Task: estimate the PBEsol result for the (112̄0) rhombohedral AlGa₄P₅ surface in R3m (thickness t = 5.8 Å).
Answer: computed bandgap 0.33 eV

Q: What does HSE06+D4 give for orthorhombic Br₂Cl₃Cs₃IRb₃ in Cmm2?
A: The computed bandgap is 5.41 eV.